Calculated properties

Within transition-state theory on HSE06-D3(BJ)//r2SCAN+rVV10 with a CCSD(T) cluster correction, the reaction SiH2Cl2(g) → SiHCl2* + H* (dissociative adsorption) at the two atoms of one dimer (bare Si and bare Si) on otherwise H-covered Si(001)-2×1 (2.36 nm² cell) (remark: r2SCAN+rVV10 missed its lab check on barriers) is found to have a lg(k/s⁻¹), adsorbed state → TS, at 800 °C of 11.2.

polar orthorhombic (Pca21) Hf₀.₅Zr₀.₅O₂ with Ca on 3.12% of the cation sites and compensating vacancies on 1.56% of the O sites ((001) film, -2% biaxial strain, Zr₁₆Hf₁₅CaO₆₃ SQS cell, homogeneous polarization switching via the tetragonal phase) was studied in r2SCAN (remark: the same calculation in r2SCAN+rVV10 missed its lab check; real films switch at far lower fields), where its ideal coercive field from the steepest point of the switching energy profile, forward equals 10.7 MV/cm and its theoretical intrinsic coercivity from the steepest slope of the polarization-reversal path, backward equals 8.6 MV/cm.

Within r2SCAN+rVV10//rev-vdW-DF2, Al(CH3)2Cl adsorbed on Al-terminated θ-CuAl2(001) precovered with 6.8 CH3 per nm² (1.46 nm² cell) (remark: a rough estimate, and no saddle) is found to have a barrier to passage of the molecule through the surface layer, measured from the gas phase of 0.18 eV.

B on Si's site next to interstitial H in HfSiO4 in I41/amd (in its lowest form at each charge) was studied in r2SCAN (remark: not checked against measurements), where its relaxation volume of the defect with charge 0 equals -2.5 Å³, its slope of the defect formation energy versus biaxial strain in the (001) plane (tensile positive) for charge state 0 equals 7 meV/%, its dE_f/dε for uniaxial stress ∥ [100] (ε > 0 in tension, q = 0, min. over orientations) equals -36 meV/% and its highest slope of formation energy vs. tensile strain among defect orientations, uniaxial stress along [100], charge 0 equals 43 meV/%.

Within r2SCAN, interstitial H in amorphous InGaZnO4 (cooled at 270 K/ps) (168-atom sample no. 3, Fermi level at the conduction band minimum, against ½H2) (remark: a learned potential made the glass; not checked against measurements) is found to have a min. E_f over sites (charge state +1) of -1.54 eV and a ΔEf(q = -1) at the lowest-energy site, with q = -1 limited to the hydride of 0.77 eV.

a single Ir adatom at a B step (with a triangular microfacet), with Sn in every second site of its edge, of Ir(111) was studied in r2SCAN+rVV10 (remark: this method missed its lab check on barriers; the search for paths was incomplete; the adatom is metastable, as it's lower once it enters or rearranges the surface; a saddle lies slightly off the traced path; the added element's arrangement is assumed), where its upper-terrace diffusion barrier (hopping) equals 0.318 eV, its hopping activation energy along the base of the step equals 0.931 eV, its downhill hopping barrier across the step, from the upper edge equals 0.931 eV and its ESB for a descending hop (descent transition state relative to terrace transition state) equals 0.628 eV.

Within HISS, H interstitial in amorphous In-Ga-Zn-O (In:Ga:Zn = 5:1:6) (Δμ = 0 relative to ½H₂, EF = CBM, sample 7 with 162 atoms) (remark: a learned potential made the glass; the activation energy is too high, to judge by measurements) is found to have a combined formation (lowest) and long-range migration energy, E_f + Eb, in the +1 charge state of 0.33 eV.

Within DD-r2SCAN, Na on Hf's site in monoclinic HfO2 in P21/c (net spin 3 μB at charge +2 and 2 μB at charge +1) (remark: the spin is unsure; the same atoms are lower as another defect) is found to have a mass-weighted lattice relaxation ΔQ between the +2 and +1 charge states of 3.50 amu^½ Å and a ΔR_max between charge states +2 and +1 of 0.21 Å.

Within r2SCAN+rVV10//rev-vdW-DF2, the loss of one N(CH₃)₂ ligand from Al(N(CH₃)₂)3I* to form Al(N(CH₃)₂)2I* + N(CH₃)₂* on the Al-terminated Al₃Ta(110) facet (remark: the same calculation in rev-vdW-DF2 missed its lab check; the barrier may be too low, as DFT didn't follow the whole path) is found to have a barrier height from the adsorbed reactant to the transition state of 0.28 eV.

NaCl-type Al₀.₇₅Sc₀.₂₅N with Si on 12.5% of cation sites, compensated by 4.17% cation-site vacancies (zero pressure, one Al₂₈Sc₁₂Si₆N₄₈ SQS) was studied in r2SCAN (remark: the same calculation in r2SCAN+rVV10 missed its lab check), where its energy relative to the wurtzite phase equals 240.5 meV per formula unit.

The etch step (*O)3Si(SH) + HF(g) → (*O)2SiF(SH) + *OH (HF breaking the Si-O back bond) on (101) surface of α-cristobalite SiO₂ with a single-silanol density of 4.9 nm⁻² (periodic slab with a lateral area of 1.63 nm²) was studied in RPBE//r2SCAN+rVV10 (remark: r2SCAN+rVV10 missed its lab check on barriers), where its activation energy from the adsorbed state equals 1.45 eV, its transition-state energy relative to the separated reactants equals 1.13 eV, its activation energy of the reverse reaction equals -0.08 eV and its overall barrier height (largest energy of any state relative to any preceding state) equals 1.54 eV.

Within r2SCAN+rVV10//rev-vdW-DF2, *MoH(CO)₂ → *Mo(CO)₂ + *H over Mo(110) (remark: this method puts whole depositions too far uphill) is found to have a reaction energy with each species adsorbed separately of 0.03 eV.

Within LDA, a (101) superlattice of rutile TiO2 and HfO2 (2 and 1 cation planes in turn, stress-free, space group P21/c, the ideal rutile cell's axes, single domain at 0 K and fixed strain) (remark: the same calculation in r2SCAN+rVV10 missed its lab check; the rutile cell can't hold a distortion that may lower it; undoped rutile TiO2 comes out much too soft) is found to have a min. principal dielectric constant (static) of 74.6, an intermediate principal value of the static permittivity tensor of 184 and a static dielectric constant εs (largest principal component) of 229.

the reaction Al(CH3CH(CH2)CH3)2* + TiCpCl3* → Al(CH3CH(CH2)CH3)2Cl* + TiCpCl2* on Al-terminated Al3Ti(110) was studied in r2SCAN+rVV10//rev-vdW-DF2 (remark: this method puts whole depositions too far uphill; may include the slab's own magnetism), where its reaction energy with each species adsorbed separately equals -1.02 eV.

Within r2SCAN+rVV10, SiH2Cl2 adsorbed on bare In0.5Ga0.5As(110) (coverage 0.69 per nm², reacted: split into SiH2Cl (on As) and Cl (on Ga), 1 Si-Cl bond opened) (remark: this method missed its lab check; the alloy is an ordered stand-in; other products may be lower) is found to have a ΔE_ads, reactive, from the gas phase (exothermic < 0) of -1.23 eV.

a near-interface As dangling bond back-bonded to one Al, one Ga and one In in Al₂O₃/As-terminated In₀.₅Ga₀.₅As(001) (1.0 Å into the In0.5Ga0.5As from interface 2, the lower As-terminated (001) face of In0.5Ga0.5As against Al2O3, total charge 0, reaction: As• + NH3 → As-NH2 + H) was studied in HSE06 + transition-state theory with a kT/h prefactor (remark: one path at one site in one model; the dangling bond's spin starts on another atom; the bonds that change differ from those named; the released atom ends up bonded, not free; not checked against measurements), where its log10 of the ZPE-corrected forward rate constant in s⁻¹ at 125 °C equals 2.0, its log10 of the ZPE-corrected forward rate constant in s⁻¹ at 400 °C equals 6.7, its log10 of the reverse-reaction rate per second with zero-point vibrational energy correction, 125 °C equals -3.5 and its log10 of the reverse-reaction rate per second with zero-point vibrational energy correction, 400 °C equals 3.4.

Within B2GP-PLYP-D3(BJ)//ωB97X-D3(BJ), gaseous Fe(C6H6) (name: (benzene)iron) (remark: not checked against measurements; a structure keeps a stray imaginary mode) is found to have an AIE of 5.35 eV.

a neutral Cl atom interacting with a neutral I atom in vacuum (lowest-energy state found, separate α and β spatial orbitals) was studied in scalar-relativistic ωB97M-V (remark: unlike r2SCAN's), where its twice the total spin projection (2S_z) at 0.9 Å equals 0.00.

Within ωB97X-D3(BJ), gaseous WO(NMe2)⁺ (singlet, cation of: (dimethylamido)oxotungsten) (remark: a ground state's spin is unsure) is found to have a zero-point vibrational energy (ZPVE) of 2.336 eV.

Within HSE06, C on O's site in monoclinic ZrO2 in P21/c (charge +1, spin 1/2, on the O site with 3 Zr at a mean 2.09 Å, about C1 symmetry, nucleus: O with 4 Zr at 2.12 to 2.30 Å, 2.6 Å from the atom with the most spin) (remark: this charge is never the stable one; the sign means little, as η is near 1) is found to have a ¹⁷O nuclear quadrupole coupling e²Qq/h of 1.01 MHz and a quadrupole asymmetry parameter of 0.98.

An O atom (bonded to 3 Zn at 1.87 to 1.93 Å) in amorphous gallium zinc oxide with an atomic Ga:Zn ratio of 1:5 (pristine, quenched model 2) was studied in r2SCAN with semicore states (remark: such values missed their lab check; a learned potential made the glass), where its ¹⁷O C_Q equals 3.07 MHz.

interstitial N at the coincidence interface of NiAl(110) with two sheets of graphene (a single solute atom per 1.04 nm², 9:20 in-plane cell ratio, misoriented by 30°, graphene strained 0.8%/-1.2%) was studied in RPBE+D4 (remark: not checked against measurements; an idealized interface, with no sites tried inside the graphene), where its segregation energy at the most stable site, relative to an interstitial site in bulk NiAl (negative = favourable) equals -1.63 eV.

The N interstitial (Nᵢ) in zincblende InSb was studied in HSE06 (remark: an unsure finite-size correction; a lower state may be missing; this method missed its lab check on levels), where its zero-phonon line for electron capture in charge state +1 equals 0.20 eV and its lattice relaxation energy for electron capture by the +1 charge state equals 0.66 eV.

Within PBEsol on HSE06 geometries, a Cu substitutional on Ga (Cu_Ga) in β-Ga₂O₃ in C2/m, No. 12 (charge +1, spin 3/2, on the Ga site with 6 O at a mean 2.00 Å, about Cs symmetry, nucleus: O with 3 Ga at 1.88 to 2.10 Å and 1 Cu at 1.94 Å, 1.94 Å from the atom with the most spin) (remark: not a gapped ground state in this method) is found to have an isotropic part of the ¹⁷O hyperfine tensor of -15.1 MHz, an axial component of the ¹⁷O hyperfine tensor, (A∥ − A_iso)/2 of -11.0 MHz, a ¹⁷O nuclear quadrupole coupling e²Qq/h of 2.72 MHz and a spin density integrated over the atom's Voronoi cell of 0.199 electrons.

Within HSE06, a vacancy–Al defect pair (V_O–Al_Ti) in rutile (TiO₂) (charge +2, spin 1/2, about C1 symmetry, nucleus: Ti with 6 O at 1.87 to 2.18 Å, 2.18 Å from the atom with the most spin) is found to have an isotropic part of the ⁴⁷Ti hyperfine tensor of 2.73 MHz, a ⁴⁷Ti anisotropic hyperfine coupling b (A∥ = a + 2b) of -0.13 MHz, a quadrupole coupling constant eQV_zz/h for titanium-47 of -25.3 MHz, a quadrupole asymmetry parameter of 0.74, a spin density integrated over the atom's Voronoi cell of -0.017 electrons and a s-projected spin magnetization within the atom's PAW sphere of -0.001 electrons.

the aqueous cleavage of the B-N bond of B(NH2)(OH)-NHB(NH2)2 (a cluster model of boron nitride) by HF2⁻ (microsolvated by 3 extra waters, 1 mol/L etchant, associative route) was studied in ωB97M-V/SMD//B3LYP-D4 (remark: this method missed its lab check), where its effective activation Gibbs energy at 25 °C (maximum rise above the lowest preceding minimum, reactants included) equals 52.9 kJ mol⁻¹, its log10 of the reaction rate per bond in 1/s from the Eyring equation at 25 °C with 1 M etchant equals 3.5 and its log_10 of the per-bond second-order Eyring rate constant (M⁻¹ s⁻¹) at 25 °C in the dilute limit equals 3.5.

Within transition-state theory on r2SCAN+rVV10, the reaction HfCl4 → HfCl3* + Cl* at a full inhibitor layer of acetylacetone (enol) (bound by Hacac → C5H7O2* + H*; 2.6 per nm²) on bare (001) face of TiSi₂ in the C54 structure (Strukturbericht notation) (surface cell area 1.57 nm², p = 10 Pa) (remark: not checked against measurements; an unconfirmed saddle; other bonds change too; the inhibitors move aside, over an unknown barrier; the product can fall back, so it assumes a further step that takes 1 s; the slab has a lower form; with estimated vibrations) is found to have a log10 of the net rate per site in s⁻¹ at 150 °C, ignoring competing reactions of -14.5, a log10 of the net rate per site in s⁻¹ at 250 °C, ignoring competing reactions of -14.3 and a log10 of the net rate per site in s⁻¹ at 350 °C, ignoring competing reactions of -14.2.

dissociative electron attachment to gas-phase SiF(SH) yielding F⁻ and Si(SH) was studied in PBE0-D3(BJ)//ωB97X-D3(BJ) (remark: not checked against measurements), where its thermodynamic threshold (T = 0 K) equals 2.69 eV.

Within RPBE on rescaled rev-vdW-DF2 geometries, subsurface interstitial H under the Sc-terminated ScSi(010) surface (axes c < a < b, 1.7 H atoms/nm², most stable site up to 2.15 Å deep) (remark: the same calculation in rev-vdW-DF2 missed its lab check on pure metals) is found to have an absorption energy per H atom with respect to H₂ gas (negative when exothermic) of 0.62 eV and an energy relative to the adsorbed state H* of 0.85 eV.

the reaction Rh(hfac)(CO)2* → Rh(hfac)(CO)* + CO* on Rh(211) (hfac: hexafluoroacetylacetonate) was studied in r2SCAN+rVV10//rev-vdW-DF2 (remark: this method puts whole depositions too far uphill; the slab's lower magnetic state isn't used), where its reaction energy with each species adsorbed separately equals -0.47 eV.

Within RPBE, a N3≡Ga• dangling bond near the SiO₂/GaN polar-face interfaces (0.7 Å into the GaN from interface 1, the Ga face, (0001), of GaN against SiO2, total charge 0, reaction: Ga-H + H′2 → Ga-H′ + HH′) (remark: one path at one site in one model; an end point may not be fully relaxed; more than one step, with one saddle converged; the path dips below its end; not checked against measurements) is found to have an activation energy of the reverse reaction of 1.16 eV.

CHNH(ads) → CH(ads) + NH(ads) on NiSi₂(111) with Si termination was studied in harmonic transition-state theory on RPBE//rev-vdW-DF2 (remark: the surface itself rearranges), where its log10 of the rate constant of the forward reaction in s⁻¹ at 200 °C equals -6.6, its log10 of the rate constant of the forward reaction in s⁻¹ at 300 °C equals -3.1, its log10 of the rate constant of the forward reaction in s⁻¹ at 400 °C equals -0.7 and its log₁₀(k_−1/s⁻¹), reverse step, per site with θ = 1 for each reacting adsorbate, T = 300 °C equals 1.5.